{"compound": "CdSe", "space_group": "F-43m", "system": "in tension along [111], other stresses relaxed", "method": "RPBE", "true stress at 13.8% elongation [GPa]": 5.33, "true stress at 15% elongation [GPa]": 5.01}
{"compound": "Al(N(CH3)2)2Cl(ads) on NiAl(100) (Al termination)", "method": "rev-vdW-DF2", "remark": "this method missed its lab check", "chemisorption or physisorption energy (negative if bound) [eV]": -3.57, "formation energy referenced to solid Al and gas-phase CH4, NH3, HCl and H2 [eV]": -1.39}
{"compound": "clean strained Si(001)-(2×1), ε_∥ = +3.0%", "system": "reaction Bi (adatom) + Si (top layer) → Bi (top layer) + Si (adatom) (incorporation of an adatom), 2.51 nm² cell", "method": "r2SCAN+rVV10", "remark": "not checked against measurements; a bare dimer is flat rather than buckled in some state; on this stretched face a flat dimer may be lower", "incorporation energy (negative if favourable) [eV]": -0.21}
{"compound": "amorphous mixed oxide of indium, gallium and zinc in the atomic proportions 2:3:1", "system": "Ga atom (bonded to 4 O; 3.61 Å from the defect) at an O vacancy holding two H (charge 0; as two H on metals; the missing O was bonded to 1 In and 2 Ga; nearest metals In at 1.9 Å, Ga at 2.0 Å, Ga at 2.5 Å, Ga at 3.2 Å and Ga at 3.6 Å)", "method": "r2SCAN", "remark": "not checked against measurements; a learned potential made the glass; includes a lasting rearrangement of the glass; with the core hole its sign may differ", "Ga 1s BE shift (initial state only) vs. mean Ga BE of the defect-free film [eV]": 0.07, "Ga 1s binding energy shift without final-state effects, relative to the same atom in the absence of the defect [eV]": -0.26}
{"compound": "adsorbed SiCl2CH3 splitting into adsorbed CH3 and SiCl2 on tetragonal MoSi2(110) with Mo/Si termination", "method": "rev-vdW-DF2", "stretched C-Si bond length in the TS geometry (bond breaking) [Å]": 2.50, "magnitude of the TS imaginary frequency with the slab atoms held fixed [cm^-1]": 180, "net charge on the adsorbate at the saddle point (Bader partitioning) [e]": -0.59, "zero-point energy correction to the forward activation energy [eV]": -0.02}
{"compound": "GaAs (gallium arsenide)", "space_group": "F-43m", "system": "Ni_i at the Ga-terminated core of the 90° Shockley partial, Burgers vector 1/6⟨112⟩, line along ⟨110⟩, glide plane (111), core structure: glide set, with the double-period reconstruction, one defect per 16.0 Å of line", "method": "HSE06 on r2SCAN geometries", "remark": "the same calculation in r2SCAN missed its lab check in Si", "defect–dislocation interaction energy at defect charge q = 0, with attraction counted as positive [eV]": 0.56}
{"compound": "uncovered (110) face of tantalum", "system": "C atom (in C8H10O2Ru; bonded to 3 C and Ru; one of 2 alike) of the adsorbed product of the step Ru(dmbd)(CO)3 → Ru(dmbd)(CO)2* + CO* (dmbd = 2,3-dimethylbutadiene), coverage 0.81 per nm²", "method": "PBEsol ΔSCF on r2SCAN+rVV10 geometries", "remark": "not checked against measurements; the product may have lower forms", "core-level C 1s binding-energy shift (relative to C bonded to 3 C and Ru in gaseous Ru(dmbd)(CO)3, after adding the adsorbate-free surface's work function) [eV]": -1.65}
{"compound": "defect complex of an oxygen vacancy and an added nitrogen atom near the a-SiO2/a-InGaZnO4 heterointerface", "system": "5.6 Å into the amorphous SiO2 from interface 1", "method": "HSE06", "remark": "one site in one model; a lower state of another sort isn't counted; not checked against measurements", "passivation energy with respect to molecular N2 for E_F at midgap of amorphous InGaZnO4 (exothermic < 0) [eV]": 4.27, "energy of reaction for passivation from NH3 with 3/2 H2 given off, Fermi energy at midgap of amorphous InGaZnO4 (negative = exothermic) [eV]": 5.38}